First-principles data

- Co7Ga3 [C2/m], (010) surface, 6.0 Å thin film: PBEsol net magnetization 0.87 Bohr magnetons per atom
- α-Sr2CrO4 [I4/mmm]: r²SCAN net magnetization 0.29 Bohr magnetons per atom
- Ba2TbNbO6 [I4/m]: HSE06 net magnetization 0.60 Bohr magnetons per atom
- Rh2CoAl3 [P4/mmm]: PBEsol net magnetization 0.04 Bohr magnetons per atom
- Co2Pt2Ni3 [R3m], (11-20) surface, 6.5 Å thin film: r²SCAN net magnetization 1.03 Bohr magnetons per atom
- ScFeSi [P4/nmm], (100) surface, 11.7 Å thin film: rMS-RPBEl net magnetization 0.18 Bohr magnetons per atom
- MnPtCuAl, (110) film, about 11 Å thick: r²SCAN net magnetization 1.05 Bohr magnetons per atom
- Cr3Ru [P4/mmm], (110) surface, 6.0 Å film: r²SCAN (remark: doubtful) net magnetization 0.47 Bohr magnetons per atom